| Crystal | Space group | System | Theory | Remark | Result |
|---|---|---|---|---|---|
| cubic cesium lutetium silver fluoride (Cs2LuAgF6) | Fm-3m, No. 225 | - | WC | doubtful: it includes the strain energy of another functional's geometry | ΔEf -3.0 eV per atom |
| AlB2-type ScZn2 | - | - | PET-OMAD-S (machine-learned potential) | without LO-TO splitting | highest phonon wavenumber at q = 0 (without LO–TO splitting) 226 1/cm |
| monoclinic ordered Sn2HgSe0.5STe1.5 | Pm, No. 6 | - | PBEsol | - | strong-absorption edge at α = 10 × 10⁴ cm⁻¹ 0.954 eV; spectral reflectance at 589 nm 51.27 %; index of refraction at 589 nm 4.136; extinction coefficient κ (λ = 589 nm) 2.752; index of refraction at 193 nm 1.221; extinction coefficient κ (λ = 193 nm) 1.944 |
| orthorhombic Hf2Zr2P3O | Cmmm, No. 65 | - | LDA | - | D(E) averaged from about 0.4 eV below to about 0.4 eV above EF 0.511 states/eV per atom |
| tetragonal iron trigallide | P42/mnm, No. 136 | tantalum-on-iron substitution (TaFe), 1 of 8 replaced | r2SCAN+rVV10 | doubtful | calculated occupied-unoccupied gap 0.086 eV |
| RbK4CuSb2 | R-3m | (10-10) surface, 8.5 Å film | PBEsol | - | E_surf 0.4 J/m2 |
| rhombohedral titanium tantalum niobium carbide (TiTa2Nb3C3) | R3, No. 146 | neutral tantalum-site vacancy (VTa) (site 2 of 2), 36-atom cell, μi = μi(pure element) | r2SCAN+D3(BJ) | - | formation energy E_f 5.7 eV |
| Ir4Pt5 | I4/mmm | - | HSE03 | - | calculated band gap 0.0 eV |
| tetragonal nickel antimonate | P42/mnm, No. 136 | - | PET-OMat-S (machine-learned potential) | - | lowest zone-center optical phonon frequency (negative if imaginary) 70.98 1/cm |
| rhombohedral BiAlO3 | R3c | Cr substituting for Al, 1 in 8 | HSE06 | - | calculated largest eigenvalue gap in the neighborhood of the Fermi level 3.869 eV; calculated occupied-unoccupied gap 3.869 eV; net spin magnetic moment per cell 3 μB; maximum local spin moment 2.556 μB |
| orthorhombic tungsten titanium molybdenum sulfide (WTiMo2S8) | Imm2, No. 44 | neutral tungsten-on-molybdenum antisite defect (WMo), supercell size: 24 atoms | r2SCAN+D3(BJ) | - | D(E) averaged from about 0.4 eV below to about 0.4 eV above EF 0.251 states/eV per atom |
| Hf2RuRh | Fm-3m | (110) surface, 6.8 Å film | BEEF-vdW | doubtful | D(E) averaged from about 0.2 eV below to about 0.2 eV above EF 0.644 states/eV per atom |
| rhombohedral hafnium titanium nitride (Hf5TiN6) | R32, No. 155 | lead-on-hafnium substitution (PbHf) (site 1 of 2), 1 of 20 replaced | r²SCAN | - | D(E) averaged from about 0.4 eV below to about 0.4 eV above EF 0.273 states/eV per atom |
| tetragonal intermetallic La2Au3GaAl4 | P-4m2, No. 115 | neutral aluminum-on-lanthanum antisite defect (AlLa), 30-atom cell, μi = μi(pure element) | r²SCAN | - | formation energy E_f 3.8 eV |
| orthorhombic intermetallic Au2Al | Pnma, No. 62 | (100) slab, t_film = 13.6 Å | PBEsol | - | E_surf 1.3 J/m2 |
| monoclinic strontium iridium zinc oxide (SrIrZnO5) | C2/c, No. 15 | neutral oxygen-site vacancy (VO) (site 1 of 3), supercell size: 32 atoms | r2SCAN+D3(BJ) | - | D(E) averaged from about 0.4 eV below to about 0.4 eV above EF 0.338 states/eV per atom; spin polarisation in the vicinity of the Fermi level -18.63 %; net spin magnetic moment per cell 5.988 μB; maximum local spin moment 0.866 μB |
| cubic scandium gallium oxide (Sc3GaO) | Pm-3m, No. 221 | neutral gallium-on-scandium antisite defect (GaSc), supercell size: 40 atoms | r²SCAN | - | D(E) averaged from about 0.4 eV below to about 0.4 eV above EF 0.614 states/eV per atom |
| tetragonal intermetallic Fe2Co | I4/mmm, No. 139 | (110) slab, t_film = 5.9 Å | PBEsol | - | magnetic moment per atom 2.4 μB per atom |
| monoclinic barium platinum sulfide (Ba6PtS5) | C2/m, No. 12 | (010) slab, t_film = 13.4 Å | HSE06 | - | CBM depth below vacuum 1.8 eV |
| molybdenum vanadium sulfide (MoVS4) | - | chlorine-on-sulfur substitution (Cl_S) (next to 2 Mo and 1 V) in a sheet, 1 of 24 replaced | r²SCAN | doubtful | work function 6.0 eV |
| orthorhombic scandium indium chromium oxide (ScInCrO6) | Fmm2, No. 42 | - | DD-r2SCANH | - | strong-absorption edge at α = 10 × 10⁴ cm⁻¹ 4.057 eV; spectral reflectance at 589 nm 15.38 %; index of refraction at 589 nm 2.291; extinction coefficient κ (λ = 589 nm) 0.000; index of refraction at 193 nm 2.055; extinction coefficient κ (λ = 193 nm) 1.037 |
| monoclinic ordered LaLuTeSe0.5S0.5 | P2/m, No. 10 | - | LDA | - | D(E) averaged from about 0.4 eV below to about 0.4 eV above EF 0.496 states/eV per atom |
| trigonal intermetallic RuCu8Al3 | P3m1, No. 156 | neutral aluminum-on-copper antisite defect (AlCu) (site 2 of 8), 36-atom cell, μi = μi(pure element) | BEEF-vdW | doubtful: it includes the strain energy of another functional's geometry | formation energy E_f -0.4 eV |
| TiAl2 | I41/amd | V substituting for Ti, 1 in 8 | r²SCAN | - | substitutional energy 0.8 eV |
| tetragonal intermetallic Sc5PdNi4 | P4/mmm, No. 123 | (110) slab, t_film = 6.7 Å | HSE06 | doubtful | D(E) averaged from about 0.2 eV below to about 0.2 eV above EF 0.561 states/eV per atom |
| HfZrTiS4Se2 | Cm | - | rev-vdW-DF2 | - | ΔEf -1.5 eV per atom |
| hexagonal Ni6TiSiGe3 | P-6m2, No. 187 | - | r²SCAN | - | D(E) averaged from about 0.4 eV below to about 0.4 eV above EF 0.563 states/eV per atom; ΔE_mix vs. P-6m2 Ni6TiGe4 and P-6m2 Ni6TiSi4 -18.12 meV per atom |
| trigonal uranium copper arsenide (UCu2As2) | P-3m1, No. 164 | silver-on-copper substitution (AgCu), 1 of 12 replaced | PBEsol | - | substitutional energy 0.4 eV |
| Hf3Cu | P4/mmm | (110) surface, 8.8 Å film | r2SCAN+rVV10 | doubtful | D(E) averaged from about 0.2 eV below to about 0.2 eV above EF 1.128 states/eV per atom |
| Hf3Zr2Se10 | C2/m | sheet, 1 layer | vdW-DF3-opt1 | doubtful: it includes the strain energy of another functional's geometry | ΔEf -1.3 eV per atom |
| cubic intermetallic VMnFeCo | F-43m, No. 216 | - | PBEsol | doubtful | D(E) averaged from about 0.2 eV below to about 0.2 eV above EF 0.442 states/eV per atom; mean carrier speed at the Fermi energy 2.623 10⁵ m/s; spin polarisation in the vicinity of the Fermi level -36.01 %; maximum local spin moment 2.162 μB |
| MnCrF5 | C2/c | Al substituting for Mn, 1 in 4 | HSE06 | - | calculated occupied-unoccupied gap 1.644 eV; net spin magnetic moment per cell 28 μB; maximum local spin moment 4.405 μB |